Computed values

crystal; symmetry; functional; result
Zn₄Pd₄Y₃; Immm, no. 71; r²SCAN; "average atomic basin volume of yttrium from Bader analysis 15.7 Å3; average atomic basin volume of palladium from Bader analysis 24.0 Å3; average atomic basin volume of zinc from Bader analysis 15.8 Å3"
AgPt₃Ni₂; P3̄m1, no. 164; r²SCAN; "average atomic basin volume of nickel from Bader analysis 10.6 Å3; average atomic basin volume of platinum from Bader analysis 16.7 Å3; average atomic basin volume of silver from Bader analysis 14.8 Å3"
Cr₂Ba₂RbCl₁₁; I4/mmm, no. 139; r²SCAN+U+rVV10; "average atomic basin volume of rubidium from Bader analysis 30.2 Å3; average atomic basin volume of barium from Bader analysis 25.7 Å3; average atomic basin volume of chromium from Bader analysis 8.9 Å3; average atomic basin volume of chlorine from Bader analysis 28.6 Å3"
monoclinic Li₂SO₄; -; r²SCAN; "average atomic basin volume of lithium from Bader analysis 3.1 Å3; average atomic basin volume of sulfur from Bader analysis 3.4 Å3; average atomic basin volume of oxygen from Bader analysis 17.7 Å3"
Pd₃CaB; Cmcm, no. 63; r²SCAN; "average atomic basin volume of calcium from Bader analysis 12.3 Å3; average atomic basin volume of palladium from Bader analysis 19.5 Å3; average atomic basin volume of boron from Bader analysis 7.3 Å3"
ScRhZn; Cmcm; r²SCAN; "average atomic basin volume of scandium from Bader analysis 11.2 Å3; average atomic basin volume of rhodium from Bader analysis 23.4 Å3; average atomic basin volume of zinc from Bader analysis 15.0 Å3"
Au₃MnBa₂Sb₄; P4̄m2, no. 115; r²SCAN+rVV10; "average atomic basin volume of barium from Bader analysis 27.1 Å3; average atomic basin volume of manganese from Bader analysis 16.7 Å3; average atomic basin volume of gold from Bader analysis 26.4 Å3; average atomic basin volume of antimony from Bader analysis 28.4 Å3"
Sn₄In₂Ir₄Ba; I4̄2m, no. 121; r²SCAN; "average atomic basin volume of barium from Bader analysis 24.6 Å3; average atomic basin volume of iridium from Bader analysis 23.2 Å3; average atomic basin volume of indium from Bader analysis 20.4 Å3; average atomic basin volume of tin from Bader analysis 21.6 Å3"